According to r2SCAN+rVV10, Na2Mg3F8 (space group C2/m) has an E$_{form}$ of -3.6 eV/atom.

At the r2SCAN level, skutterudite CoAs3 (space group Im-3) shows an E$_{form}$ of -0.3 eV/atom.

According to PBEsol, Heusler ScPd$_2$In (space group Fm$\bar{3}$m, #225) has an E$_{form}$ of -0.9 eV/atom.

According to HSE06, PbBi$_2$Nb$_2$O$_9$ (space group Cmc2$_1$, #36) has an E$_{form}$ of -2.0 eV/atom.

At the r2SCAN level, Sc$_2$Ga$_3$ (space group Fdd2, #43) shows an E$_{form}$ of -0.6 eV/atom.

According to r2SCAN, ZrCr$_2$ (space group Cmcm, #63) has an E$_{form}$ of 0.1 eV/atom.

According to r2SCAN+rVV10, Hg$_3$WO$_6$ (space group P$\bar{1}$, #2) has an E$_{form}$ of -1.2 eV/atom.

According to r2SCAN, SmMnSbO (space group P4/nmm) has an E$_{form}$ of -1.9 eV/atom.